Formula, Space group, Theory, Result
PtCuLaSrO6, No. 146, r²SCAN, maximum atomic magnetic moment μ_max 0.85 μB; μ_0M 0.19 T; E(lowest non-FM order) − E(FM) 29 meV per magnetic atom
Na2Ta3Cl9 (sodium tantalum chloride), No. 12, r2SCAN+rVV10, total magnetic moment per atom 0.00 μB per atom
Cs2FeO5P, No. 20, r2SCAN+U, mass density 3.93 g/cm3; E_compound − E_competing phases 10 meV per atom
VClF2, C2/c, r2SCAN+U, mass density 2.99 g/cm3; E_compound − E_competing phases 74 meV per atom